[PBE] HfCu (Pm-3m): incompressibility = 129 GPa
[rev-vdW-DF2] AlN (P-6m2): incompressibility = 104 GPa; vs measured: AlN (wurtzite, P63mc): bulk modulus = 210.1 GPa (Brillouin scattering)